{"compound": "NdMnSbO", "space_group": "P4/nmm", "method": "r2SCAN", "bulk over shear modulus": 1.85, "longitudinal sound speed [km/s]": 4.18, "transverse sound speed [km/s]": 2.34, "mean sound speed [km/s]": 2.61, "Debye temperature [K]": 282, "minimum lattice thermal conductivity [W/(m K)]": 0.65}